Q: What does r2SCAN+rVV10 give for UH2Br2 (C2/m)?
A: The average electron effective mass is 4.80 m₀.

Q: What does r2SCAN+rVV10 give for Na3Li3HgBr8 (R-3m)?
A: The average electron effective mass is 0.44 m₀.

Task: estimate the r2SCAN+rVV10 result for Cs2RbAg3Bi2 (R-3m).
Answer: average electron effective mass 0.38 m₀

Task: estimate the r2SCAN+rVV10 result for (NH4)2MgF4 (P21/c).
Answer: average electron effective mass 0.56 m₀

Task: estimate the r2SCAN+rVV10 result for C5H6NO3P (Pna21).
Answer: average electron effective mass 3.50 m₀

Task: estimate the r2SCAN+rVV10 result for LaPdBr (P-3m1).
Answer: average electron effective mass 5.90 m₀

Task: estimate the r²SCAN result for RbRhH4 (P-1).
Answer: average electron effective mass 1.00 m₀

Task: estimate the r2SCAN+rVV10 result for PuCl4 (P2/c).
Answer: average electron effective mass 19.00 m₀

Q: What does r²SCAN give for cubic FeSe2?
A: The average electron effective mass is 0.36 m₀.

Q: What does r²SCAN give for orthorhombic KAlO2?
A: The average electron effective mass is 0.44 m₀.

Q: What does r2SCAN+rVV10 give for C17H14O6 (P-1)?
A: The average electron effective mass is 15.00 m₀.

Q: What does r2SCAN+rVV10 give for SrB2Br8 (C2/c)?
A: The average electron effective mass is 1.60 m₀.

Q: What does r²SCAN give for Rb2Mg2O3 (P21/c)?
A: The average electron effective mass is 0.37 m₀.

Q: What does r²SCAN give for Ta2O5 (Pbam)?
A: The average electron effective mass is 0.76 m₀.

Task: estimate the r²SCAN result for NaPdF4 (P21/c).
Answer: average electron effective mass 2.20 m₀

Task: estimate the r2SCAN+rVV10 result for KPuCl6 (C2/m).
Answer: average electron effective mass 8.70 m₀